## Ag1 Ca5 Pd4 [P4/mmm, tetragonal]
DFT (r2SCAN) results
formation energy: -0.6 eV/atom

## In2 Ni1 O6 Ti1 [R3, rhombohedral]
r2SCAN+U results
quadrupole coupling size (Ti): 8.85 MHz
highest NQR line (Ti): 1.90 MHz

## NaCu2HfCl8 [P-1]
r2SCAN+U+rVV10 results
nearest neighbours (Cu–Cl): 2.23 Å
nearest neighbours (Hf–Cl): 2.42 Å
nearest neighbours (Na–Cl): 2.70 Å

## PuTa4O11 [P6322]
r2SCAN+U results
electrons per atom (filled shells, O 2p): 4.9
band centre from the Fermi level (filled shells, O 2p): -6.51 eV